Calculated properties

We ran r2SCAN meta-GGA on ScGaO3 (space group C2/m) (remark: doubtful) and found that its mean distance to the nearest neighbour is 1.905 Å, its lattice constant c is 6.890 Å and its mean distance from the Ga site to its 6 nearest neighbours is 2.113 Å.